r2SCAN+rVV10 gives CrB-type TaB(111) on top of defect chalcopyrite ZnAl2Se4(100) a shortest nearest-neighbor distance across the interface of 2.02 Å and an interfacial dipole of -1.56 eV.
r2SCAN+rVV10 gives tetragonal CrO2(100) on top of trigonal Hf2N2S(01-11) a shortest nearest-neighbor distance across the interface of 1.68 Å and an interfacial dipole of 0.996 eV.
r2SCAN+rVV10 predicts that rock-salt KH(100) on top of cubic Si(100), coincidence cell 3 has a shortest nearest-neighbor distance across the interface of 1.53 Å and an interfacial dipole of -1.98 eV.
r2SCAN+rVV10 gives fcc Au(111) on top of tetragonal Bi2O2Te(101), coincidence cell 3 a shortest nearest-neighbor distance across the interface of 2.77 Å and an interfacial dipole of 1.67 eV.
r2SCAN+rVV10 gives hexagonal Ti(0001) on top of orthorhombic Y3TaO7(110), coincidence cell 2 a shortest nearest-neighbor distance across the interface of 2.03 Å and an interfacial dipole of 2.59 eV.
r2SCAN+rVV10 predicts that bcc Ta(110) on top of rhombohedral AgScO2(11-20), coincidence cell 4 has a shortest nearest-neighbor distance across the interface of 2.00 Å and an interfacial dipole of 2.01 eV.
r2SCAN+rVV10 predicts that trigonal ZrTe2(0001) on top of cubic BaSe(100) has a shortest nearest-neighbor distance across the interface of 3.71 Å and an interfacial dipole of 0.637 eV.
r2SCAN+rVV10 predicts that hexagonal Mg(0001) on top of orthorhombic SrZrO3(010), coincidence cell 4 has a shortest nearest-neighbor distance across the interface of 2.03 Å and an interfacial dipole of 1.62 eV.
r2SCAN+rVV10 gives Fm-3m Pd(100) on Cmce Bi2TeO6(010) a shortest nearest-neighbor distance across the interface of 2.03 Å and an interfacial dipole of -0.592 eV.
r2SCAN+rVV10 gives fcc Au(111) on top of rock-salt MgO(100), coincidence cell 2 a shortest nearest-neighbor distance across the interface of 2.91 Å and an interfacial dipole of 1.23 eV.
r2SCAN+rVV10 predicts that orthorhombic Mo2C(010) on top of trigonal Cs2PtC2(11-20) has a shortest nearest-neighbor distance across the interface of 2.35 Å and an interfacial dipole of 2.20 eV.
r2SCAN+rVV10 predicts that γ′-Cu3Al(001) on top of tetragonal Zn3P2(001) has a shortest nearest-neighbor distance across the interface of 2.27 Å and an interfacial dipole of 0.278 eV.